Computed values

crystal  symmetry  functional  result
KNaSrSn  No. 216  PBEsol  lowest optical-branch frequency at the BZ center (negative for an imaginary mode) 86.54 cm⁻¹; Tr(κL)/3 at 300 K 0.956 W/m·K; lattice thermal conductivity (κxx + κyy + κzz)/3 at 300 K with one isotope per element 0.959 W/m·K
ZrNbAs2  No. 187  PET-OMat-S (machine-learned potential)  lowest optical-branch frequency at the BZ center (negative for an imaginary mode) 90.66 cm⁻¹